beta-Si3N4, P incorporated on the Si sublattice neighboring C incorporated on the N sublattice (P_Si–C_N), charge 0, C1 symmetry, local vibrational mode: the highest of 2; DFT-r2SCAN (remark: may lie within the host's longitudinal optical band); harmonic wavenumber: 1166 1/cm; harmonic frequency with ¹³C substituted for ¹²C at the defect C atom: 1136 1/cm; harmonic wavenumber for ²⁸Si → ³⁰Si substitution at a site 1.77 Å from the C atom of the defect: 1165 1/cm
4H-SiC [P63mc], P on Si's site next to interstitial N, 4H polytype, charge 0, Cs symmetry, local vibrational mode: the 3rd highest of 3, mostly of atoms other than the defect's N and P, in a phonon gap; RPBE at r2SCAN's lattice (remark: its lab check passed, but had no case like this); harmonic wavenumber: 668 1/cm
α-cristobalite SiO2(101) with 4.9 single silanols per nm², band of the O-H stretch of OH bonded to Hf (the 3rd highest in wavenumber of 3 such; one mode per cell) at the reacting site before the step Hf-O-H* + SiH3(NiPr2) → Hf-O-SiH3* + HNiPr2 (earlier: HfCl4 binds at O-H and loses Cl as HCl, then H2O replaces the grafted group's Cl with OH, releasing HCl (three times)), 1.6 nm² cell; r2SCAN+rVV10 (remark: such values missed their lab check in r2SCAN+rVV10); harmonic wavenumber: 3807 1/cm; Morse-estimated fundamental ν01: 3623 1/cm; harmonic frequency ω of the deuterated analog (D for H): 2771 1/cm
C [Fd-3m], interstitial H neighboring As on a lattice site (H_i–As_C), charge 0, C3v symmetry, local vibrational mode: the 2nd highest of 2, 2-fold degenerate; HSE06 at r2SCAN's lattice; harmonic wavenumber: 1914 1/cm